Calculated properties

W native oxide (a-WO<sub>3</sub> model, OH coverage 4.1 nm⁻²) versus a-SiO<sub>2</sub> (OH coverage 4.1 nm⁻²), initial uptake of dicarbonyl(cyclopentadienyl)(ethyl)ruthenium with no inhibitor, precursor at 10 Pa by transition-state theory on HSE06-D3(BJ)//r²SCAN+rVV10 (no better than guessing on published processes) (remark: r2SCAN+rVV10 missed its lab check on sticking probabilities; first steps on ideal surfaces, not a film's selectivity; one patch of a glass that a learned potential made; the slab has a lower form; this approach missed its lab check on selectivity; uptake on SiO2 is rough; uptake on oxidised W may be too low) => log10 of the uptake rate on oxidised W over that on SiO2 (150 °C) 3.0, log10 of the uptake rate on oxidised W over that on SiO2 (250 °C) 2.5, log10 of the uptake rate on oxidised W over that on SiO2 (350 °C) 2.1